DFT results

[r2SCAN] (10-11) In5MgS8 surface in R-3m: E_vac − E_VBM = 6.1 eV
[r2SCAN] (110) BiGa2P surface in I-42d: E_vac − E_VBM = 4.8 eV
[r2SCAN] (01-12) O3Sc2 surface in R-3c: E_vac − E_VBM = 5.6 eV
[r2SCAN] (100) langbeinite-type Cs2Mg2O12W3 surface: E_vac − E_VBM = 6.5 eV
[r2SCAN+rVV10] (010) CdCu2Se4Si surface in Pmn2_1: E_vac − E_VBM = 5.1 eV
[r2SCAN+rVV10] (0001) Bi4Mg5Sr surface in P-3m1: E_vac − E_VBM = 4.1 eV
[r2SCAN+rVV10] Li5PSe4Cl2 in Amm2, (010) surface: E_vac − E_VBM = 6.0 eV
[r2SCAN] LiTaO2 in P63/mmc, (0001) surface: E_vac − E_VBM = 1.6 eV
[r2SCAN+rVV10] Na2Bi4O7 in C2/c, (110) surface: E_vac − E_VBM = 5.3 eV
[r2SCAN+rVV10] MgSnP2 in I-42d, (110) surface: E_vac − E_VBM = 5.7 eV
[r2SCAN] (010) BiN9 surface in P-1: E_vac − E_VBM = 7.3 eV
[r2SCAN+rVV10] (001) AgIn2SbTe2 surface in I-4m2: E_vac − E_VBM = 5.1 eV
[r2SCAN+rVV10] (110) zincblende MgTe surface: E_vac − E_VBM = 6.1 eV
[r2SCAN] (001) O2Zr surface in C2/m: E_vac − E_VBM = 6.8 eV
[r2SCAN+U] (31-1) Ca2Ni3O8 surface in C2/m, spin polarization neglected: E_vac − E_VBM = 6.1 eV
[r2SCAN+rVV10] (100) Ba3Te7Th surface in Imm2: E_vac − E_VBM = 4.5 eV
[r2SCAN+rVV10] (100) pyrite-type CdS2 surface in Pa-3: E_vac − E_VBM = 5.2 eV
[r2SCAN+rVV10] (100) PPdS surface in Pbcn: E_vac − E_VBM = 5.9 eV
[r2SCAN+rVV10] CdIn4Sb4S in I-4, (120) surface: E_vac − E_VBM = 4.9 eV
[r2SCAN] La3O3Se in R-3, (11-23) surface: E_vac − E_VBM = 2.4 eV
[r2SCAN] (110) orthorhombic BeN2Si surface in Pna2_1: E_vac − E_VBM = 5.5 eV
[r2SCAN] (100) O6SnTi2 surface in Pnnm: E_vac − E_VBM = 8.0 eV
[r2SCAN] InAsO3 in Pnma, (001) surface: E_vac − E_VBM = 6.3 eV
[r2SCAN] (02-1) Fe3Mn3O16P4 surface in P-1: E_vac − E_VBM = 4.2 eV